DFT results

Task: estimate the PET-OMat-S (machine-learned potential) result for Ti3FeRh2 (space group P4/mmm, no. 123).
Answer: E_f -0.63 eV per atom

Q: What does PBEsol give for In2GaAl2N5 (space group I-4m2, no. 119)?
A: The volume is 12.5 Å³ per atom.

Task: estimate the RPA@r2SCAN result for BaZnBiH (space group P3m1, no. 156) (remark: doubtful: it includes the strain energy of another functional's geometry).
Answer: E_f -0.70 eV per atom

Q: What does r2SCAN give for Mg3HgN2O (space group P4/mmm)?
A: The E_f is -1.08 eV per atom.

Task: estimate the MACE-MPA-0 (machine-learned potential) result for Ta6WMo5 (space group Immm, no. 71) (remark: without LO-TO splitting).
Answer: highest-frequency Γ mode without LO–TO splitting 217 cm⁻¹

Q: What does PET-OMat-S (machine-learned potential) give for BaTa2S6 (space group C2/m) (+1% biaxial strain in the (100) plane)?
A: The volume is 27.9 Å³ per atom.

Q: What does OFR2 give for RuPd3 (space group Pm-3m, no. 221)?
A: The volume is 14.3 Å³ per atom.

Task: estimate the DD-RSH-CAM+SOC result for SbPbF7 (space group P-1, no. 2).
Answer: computed minimum vertical band gap 7.913 eV